We ran GGA-PBEsol on the step along [011] on the (100) surface of Pt (Fm-3m) (unreconstructed, one layer high, from the vicinal (11 -1 1) surface with terraces 15.2 Å wide) (remark: the same calculation in r2SCAN+rVV10 missed its lab check; not converged with the slab's thickness or the k-mesh) and found that its step formation energy per period is 39 meV and its step formation energy per length is 13.9 meV/Å. We ran RPBE//rev-vdW-DF2 on H2* → 2 H* on the (110) facet of CoAl, Al/Co-terminated and precovered with 7.7 CH3 per nm² (0.91 nm² cell) and found that its reverse activation barrier from the separately adsorbed products is 2.09 eV and its energy of the transition state relative to the gas-phase reactant is 1.48 eV. When an interstitial Ni atom in porous organosilicate glass (SiCOH) with two methyls per three Si atoms (charge 0, mean over cells) is calculated with DD-PBE0 on r2SCAN geometries (remark: not checked against measurements; the glass is a bond-switching model; a saddle is unconfirmed; an electronic state is unsure), the barrier to migrate 10 Å from its lowest site is 1.73 eV. We ran HSE06 + one-dimensional multiphonon theory on a substitutional Se impurity (Se_C) in cubic diamond (C) (net spin 1 μB at charge +1 and 0 μB at charge 0) (remark: from an extrapolated curve; other routes probably dominate; such values missed their lab check badly, and real capture can be far faster) and found that its direct multiphonon capture cross-section at 300 K (electron capture at charge +1) is 2.6e-21 cm², its direct multiphonon capture cross-section at 150 K (electron capture at charge +1) is 4.5e-22 cm², its direct multiphonon capture cross-section at 450 K (electron capture at charge +1) is 4.5e-20 cm², its direct multiphonon capture coefficient at 300 K (electron capture at charge +1) is 4.3e-14 cm³/s and its activation energy of the capture cross-section near 300 K (electron capture at charge +1) is 0.13 eV.